DFT results

When CdGa7Al7PbAs16 (space group C2) is calculated with HSE, the magnetic moment is 0.00 μ_B/atom.
We ran HSE on HfW4Te8 (space group F-43m) and found that its computed VBM–CBM gap is 1.45 eV.
We ran r2SCAN+rVV10 on VO2F·H2O (space group P1) and found that its G is 17 GPa and its modulus of elasticity in tension is 45 GPa.
We ran r²SCAN on Hf8Zr8C12F9 (space group P-3m1) and found that its cell volume per atom is 13.0 Å^3/atom.
We ran r²SCAN on dilute-limit Cu incorporation in Ta2MoN3 (space group P-62m) and found that its enthalpy of solution of Cu is 0.28 eV, its enthalpy of dissolution per Cu atom at saturation is 0.28 eV, its volume change per Cu solute atom is -2.4 Å^3 and its enthalpy of solution at saturation relative to that from the pure element is 0.00 eV.
We ran r2SCAN+rVV10 on BiCoS (space group P213) and found that its magnetic moment is 0.00 μ_B/atom.
We ran r2SCAN+rVV10 on Ca2SeS (space group R3m) and found that its cell volume per atom is 24.4 Å^3/atom.
When a neutral Fe vacancy in Hf4Fe4Ge7 (space group I4/mmm) is calculated with r²SCAN, the net moment change per monovacancy (ΔM_vac) is 2.49 μB.